{"compound": "ferroelectric orthorhombic HfO2", "system": "complex formed by Hf-site Y and O-site F, charge -1, spin 1/2, on the O site with 3 Hf at a mean 2.10 Å, about C1 symmetry, nucleus: Hf with 7 O at 2.06 to 2.25 Å, 3.15 Å from the atom with the most spin", "method": "r2SCAN on HSE06 geometries", "remark": "hardly checked against measurements for such a metal; this charge is never the stable one; the electron may be partly the host's own; the orbital term is left out, and may be large; the isotropic part lacks core polarization", "isotropic component of the ¹⁷⁷Hf hyperfine tensor [MHz]": -7.01, "¹⁷⁷Hf dipolar HFC A_dip (A∥ = A_iso + 2A_dip) [MHz]": 7.40}